Task: estimate the r²SCAN+rVV10//rev-vdW-DF2 result for the surface reaction MoCl4_ads → MoCl3_ads + Cl_ads on Mo(321) with 12.6 × 10¹⁴ cm⁻² of preadsorbed NH (supercell area of 1.11 nm²) (remark: the same calculation in rev-vdW-DF2 missed its lab check on clean surfaces' barriers).
Answer: difference in gas-referenced transition-state energy between the covered and clean surfaces (covered − clean) 2.24 eV

Task: estimate the HSE06//r²SCAN+rVV10 result for a lone Pd ad-atom directly on GaAs(110), with no layer in between (remark: the same calculation in r2SCAN+rVV10 missed its lab check on barriers; it lies within the top layers, so is no ordinary adatom; the saddle lies beneath the surface).
Answer: activation energy for surface diffusion by hopping, second-lowest-barrier direction 1.165 eV

Q: What does RPBE//r²SCAN+rVV10 give for the etch step (*NH)2(*O)Si(OH) + HF(g) + NH3(g) → (*NH)2(*O)SiF + H2O(g) + NH3(g) (HF replacing OH, with NH3 as the proton's relay) on amorphous Si2N2O surface with 1.7 NH2/nm², 3.4 OH/nm² and 3.4 NH/nm² (site: Si, initial bonds: O 1.62 Å, O 1.66 Å, N 1.70 Å, N 1.73 Å, bond broken: 1.62 Å, cell area: 1.18 nm²) (remark: r2SCAN+rVV10 missed its lab check on barriers; a higher saddle may lie on the way; its edge-sharing tetrahedra may be unusually reactive; one patch of a glass that a learned potential made; one site of one small amorphous model; the saddle covers only a later part of the step; the saddle covers only part of the step; the surface is metastable, as it has a lower form)?
A: The backward barrier from the surface-bound products is 0.84 eV.

Task: estimate the r²SCAN+rVV10 on r²SCAN geometries result for interstitial Mo in amorphous SrTiO3 (charge state 0, averaged over the lowest-energy site in each cell) (remark: not checked against measurements; a learned potential made the glass).
Answer: solution energy relative to bulk Mo 2.59 eV and solution energy with a gas-phase Mo atom as reference -3.40 eV

Q: What does r²SCAN with a full core hole give for an O atom (neighbours Ga at 1.83 Å (which has 4 O), Zn at 1.93 Å (4 O), Ga at 2.10 Å (5 O)) in amorphous Ga-Zn oxide (Ga:Zn = 2:1) (defect-free, quenched sample 6, 1 eV broadening, energy scale calibrated to ZnO's measured peak) (remark: not checked against measurements; a learned potential made the glass)?
A: The O K-edge XANES peak height (absolute cross section, peak 1 of 3) is 1.00 Mb, the O K-edge absorption cross section at the 2nd of 3 peaks is 0.94 Mb and the O K-edge absorption cross section at the 3rd of 3 peaks is 0.46 Mb.

Task: estimate the PBEsol on r²SCAN geometries result for interstitial Mg in amorphous Ta40W35Si25 (initially placed in the largest voids and relaxed, averaged over sites) (remark: the same calculation in r2SCAN missed its lab check; a learned potential made the glass; other atoms move most in some hops; the glass settled further at some sites; single hops understate the barrier to diffusion).
Answer: lowest single-hop migration barrier 1.01 eV and solution energy at the saddle point of the lowest-barrier hop, relative to bulk Mg 3.01 eV

Task: estimate the DFT (PBEsol) result for In substituting for Al at the (211) twin boundary in θ-CuAl2 (area per solute atom of 0.74 nm²) (remark: not checked against measurements).
Answer: Rice-Wang ΔW_sep per solute, no solute migration to a better surface site after cleavage (< 0 embrittling) -0.25 eV

Task: estimate the r²SCAN+rVV10 result for a loss peak (mostly the O-H stretch of OH bonded to two Hf) in the infrared difference spectrum (after less before, reacting groups only, field normal to the surface, 20 cm-1 line width) of the step O-H* + O-HfCl3* → (O)2HfCl2* + HCl (earlier: HfCl4 binds at O-H and loses Cl as HCl) on OH-terminated amorphous HfO2 (6.7 OH nm⁻²) (1.2 nm² surface cell) (remark: such values missed their lab check in r2SCAN+rVV10; one small patch, and a learned potential made the glass; the product may have lower forms).
Answer: harmonic frequency 3808 cm^-1

Q: What does r2SCAN meta-GGA give for a pair made of a beryllium dopant on an indium site and a silicon dopant on an indium site in zincblende indium(III) phosphide (charge 0, Cs symmetry, atom: the defect's Si, with 4 P as neighbours) (remark: further local modes may be missing; the cell may be too small)?
A: The largest eigenvalue of the on-site force-constant matrix (all other atoms held fixed) is 11.8 eV/Å², the second-largest eigenvalue of the single-atom Hessian (all other atoms frozen) is 11.5 eV/Å² and the on-site IFC (softest axis, other atoms fixed) is 11.2 eV/Å².

Task: estimate the PBEsol (partly with r²SCAN force constants) + T-matrix and Boltzmann transport result for B on N's site in wurtzite GaN in P63mc (charge -1, 1 unpaired electron, no free-carrier scattering, 1e20 defects/cm³, 300 K, relaxation-time approximation) (remark: the same calculation in r2SCAN missed its lab check on dopants that give free carriers; the defect's scattering is probably a little low; leaves out scattering by the defect's spin or reorientation; the change in the bonds probably reaches beyond the atoms calculated; from a small supercell, whose images affect the defect strongly).
Answer: upper cutoff frequency for 50% of the cumulative phonon thermal conductivity 2.5 THz and phonon mean free path at 50% cumulative thermal conductivity 160 nm

Task: estimate the r2SCAN meta-GGA result for a Zn atom (bonded to 4 O; 3.03 Å from the defect) at an O vacancy (charge 0; the missing O was bonded to 4 Zn; nearest metals Zn at 1.8 Å, Zn at 1.8 Å, Zn at 1.9 Å, Zn at 3.0 Å and Ga at 3.3 Å) in amorphous GaZnO_x (Ga/Zn = 1/1) (remark: not checked against measurements; a learned potential made the glass; with the core hole its sign may differ).
Answer: Zn 1s XPS binding energy shift (initial-state approximation) referenced to the mean of all Zn sites in the defect-free film 0.44 eV and Zn 1s binding energy shift without final-state effects, relative to the same atom in the absence of the defect 0.23 eV

Task: estimate the PBEsol ΔSCF on HSE06 geometries result for an O atom (bonded to 1 H at 0.98 Å, 1 Ga at 1.87 Å, 1 Zn at 2.22 Å and 1 In at 2.30 Å; bonded to the added H; 2.3 Å into the amorphous InGaZn4O7 from the interface) at a Zn vacancy with added H (charge +2; spin moment 1 μB; 2.5 Å into the amorphous InGaZn4O7 from the interface) in a stack of amorphous HfO2 on amorphous InGaZn4O7 (remark: atoms' shifts narrowly missed their lab check; one small model of the interface; includes a wider rearrangement of the stack; atoms move off their sites; the passivant doesn't stay bonded at the defect).
Answer: initial-state O 1s CLS vs. the mean line of the defect-free a-InGaZn4O7 interior 0.38 eV and O 1s final-state shift, referenced to the mean peak position in the interior of the pristine amorphous InGaZn4O7 0.82 eV